Within DFT (PBEsol), the (010) surface of NbMoAl6 [#12] (9.7 Å film) is found to have a density of states within about 0.2 eV of the Fermi level of 0.329 states/eV per atom and a largest spin moment on one atom of 0.000 μB.
Within r²SCAN-L, AgCu2Al [#59] is found to have a density of states within about 0.2 eV of the Fermi level of 0.330 states/eV per atom.
Sc4PdZnGa2 [#166] was studied in r²SCAN+D3(BJ)-ATM, where its density of states within about 0.2 eV of the Fermi level equals 0.474 states/eV per atom.
The (11-20) surface of BaAuZnIn [R3m] (4.5 Å film) was studied in DFT-LDA, where its density of states within about 0.2 eV of the Fermi level equals 0.528 states/eV per atom.
Within DFT (PBEsol), SrAu3 [#166] is found to have a density of states within about 0.2 eV of the Fermi level of 0.338 states/eV per atom, a mean Fermi velocity of 8.099 10⁵ m/s, a shear modulus (Hill average) of 21.53 GPa, a Young's modulus (Hill average) of 57.82 GPa, an elastic constant C11 of 136.8 GPa and an elastic constant C12 of 76.72 GPa.
Within r2SCAN meta-GGA, the (110) surface of Fe3Al5 [#123] (4.1 Å film) is found to have a density of states within about 0.2 eV of the Fermi level of 0.456 states/eV per atom, a spin polarisation near the Fermi level of -47.77 % and a largest spin moment on one atom of 2.506 μB.
Pt3Cu [#123] was studied in vdW-DF2, where its density of states within about 0.2 eV of the Fermi level equals 1.390 states/eV per atom and its mean Fermi velocity equals 3.314 10⁵ m/s.
Fe2Pd6Ag [#12] was studied in DFT (PBEsol), where its density of states within about 0.2 eV of the Fermi level equals 0.698 states/eV per atom, its spin polarisation near the Fermi level equals -53.33 %, its shear modulus (Hill average) equals 61.39 GPa, its Young's modulus (Hill average) equals 165.8 GPa, its largest spin moment on one atom equals 3.146 μB and its Poisson's ratio (Hill average) equals 0.350.
A (001) film of Ti3SiC (about 12 Å thick (on the ordered crystal's own axes)) was studied in BEEF-vdW, where its density of states within about 0.2 eV of the Fermi level equals 0.859 states/eV per atom.
RuAgCu2 [P3m1] was studied in r2SCAN meta-GGA, where its density of states within about 0.2 eV of the Fermi level equals 0.588 states/eV per atom, its mean Fermi velocity equals 5.430 10⁵ m/s, its spin polarisation near the Fermi level equals -16.70 % and its largest spin moment on one atom equals 1.101 μB.
The (100) surface of Ti6CoCu [#139] (6.3 Å film) was studied in r²SCAN+rVV10, where its density of states within about 0.2 eV of the Fermi level equals 1.269 states/eV per atom.
The (110) surface of ScZrN2 [#123] (4.5 Å film) was studied in r²SCAN+SOC, where its density of states within about 0.2 eV of the Fermi level equals 0.352 states/eV per atom.
Within DFT (PBEsol), the (010) surface of ZrMo3C2N2 [#12] (5.9 Å film) is found to have a density of states within about 0.2 eV of the Fermi level of 0.538 states/eV per atom.
Within DFT (PBEsol), the (10-10) surface of ZrNiGa [#189] (17.7 Å film) is found to have a density of states within about 0.2 eV of the Fermi level of 0.598 states/eV per atom.
Within r2SCAN meta-GGA, BaPdAg2 [#166] is found to have a density of states within about 0.2 eV of the Fermi level of 0.404 states/eV per atom and a mean Fermi velocity of 6.349 10⁵ m/s.
The (110) surface of Mg4La5Al [P4/mmm] (5.5 Å film) was studied in r²SCAN+SOC, where its density of states within about 0.2 eV of the Fermi level equals 1.373 states/eV per atom.
CeTeCl [#129] was studied in r2SCAN meta-GGA, where its density of states within about 0.2 eV of the Fermi level equals 3.185 states/eV per atom, its spin polarisation near the Fermi level equals 99.56 % and its largest spin moment on one atom equals 0.928 μB.
Within r2SCAN meta-GGA, the (100) surface of Ni3Sb [I4/mmm] (3.7 Å film) is found to have a density of states within about 0.2 eV of the Fermi level of 1.129 states/eV per atom.
Within DFT (PBEsol), the (100) surface of YPdAs2 [#129] (12.0 Å film) is found to have a density of states within about 0.2 eV of the Fermi level of 0.596 states/eV per atom.
A 2D form of OsTlOCl4 [#12] (1 layer) was studied in r²SCAN+rVV10 (remark: doubtful), where its density of states within about 0.2 eV of the Fermi level equals 0.448 states/eV per atom.
The (010) surface of Ti2Mo2CN [#44] (4.2 Å film) was studied in DFT (PBEsol), where its density of states within about 0.2 eV of the Fermi level equals 0.800 states/eV per atom.
The (100) surface of ThAsS [#129] (9.9 Å film) was studied in r2SCAN meta-GGA, where its density of states within about 0.2 eV of the Fermi level equals 0.408 states/eV per atom.
Within r²SCAN+SOC, the (100) surface of SrPd2Si2 [I4/mmm] (6.4 Å film) is found to have a density of states within about 0.2 eV of the Fermi level of 0.447 states/eV per atom.
Within HSE06 hybrid DFT, the (100) surface of HfPdCuSi2 [#119] (3.8 Å film) is found to have a density of states within about 0.2 eV of the Fermi level of 0.311 states/eV per atom.
The (110) surface of Ti4CoZn3 [P4/mmm] (4.3 Å film) was studied in PBEsol+SOC, where its density of states within about 0.2 eV of the Fermi level equals 0.964 states/eV per atom, its largest spin moment on one atom equals 0.923 μB and its largest orbital moment on one atom, in size equals 0.017 μB.
Within r2SCAN meta-GGA, a (001)-oriented film of Hf2PtAu (about 13 Å thick (on the ordered crystal's own axes), with Zr for the outermost Hf) is found to have a density of states within about 0.2 eV of the Fermi level of 0.586 states/eV per atom.
The (100) surface of Nb2Ir2In [P4/mbm] (11.5 Å film) was studied in r2SCAN meta-GGA, where its density of states within about 0.2 eV of the Fermi level equals 0.728 states/eV per atom.
Within WC, a (0001)-oriented film of Fe2Al (about 10 Å thick ({111} on the underlying cubic axes), with Co for the outermost Fe) is found to have a density of states within about 0.2 eV of the Fermi level of 0.875 states/eV per atom, a spin polarisation near the Fermi level of -53.63 % and a largest spin moment on one atom of 2.200 μB.
The (100) surface of TiMn2Ga5 [I4/mmm] (7.6 Å film) was studied in DFT (PBEsol), where its density of states within about 0.2 eV of the Fermi level equals 0.590 states/eV per atom, its spin polarisation near the Fermi level equals -9.25 % and its largest spin moment on one atom equals 3.135 μB.
Within DFT (PBEsol), the (11-20) surface of LaAu2ZnGa2 [P-3m1] (8.7 Å film) is found to have a density of states within about 0.2 eV of the Fermi level of 0.665 states/eV per atom.
TiVFeCo [F-43m] was studied in BEEF-vdW, where its density of states within about 0.2 eV of the Fermi level equals 0.948 states/eV per atom, its mean Fermi velocity equals 2.280 10⁵ m/s, its spin polarisation near the Fermi level equals 63.37 % and its largest spin moment on one atom equals 1.116 μB.
Within rVV10, the (001) surface of Ti2ZnN [#63] (8.3 Å film) is found to have a density of states within about 0.2 eV of the Fermi level of 0.752 states/eV per atom.